bixbyite In<sub>2</sub>O<sub>3</sub> was studied in QSGW with the vertex, where its bandgap E<sub>g</sub> (QSGW + vertex) equals 3.94 eV and its vertex-corrected QSGW direct band gap equals 3.94 eV. As measured, it has a band gap of 2.7 eV (bixbyite, indirect, from optical absorption, approximate) and a band gap of 2.8 eV (cubic, direct).
Within QSGW with the vertex, InZnGeAs<sub>3</sub> in Cm, monoclinic is found to have a bandgap E<sub>g</sub> (QSGW + vertex) of 0.40 eV and a vertex-corrected QSGW direct band gap of 0.40 eV.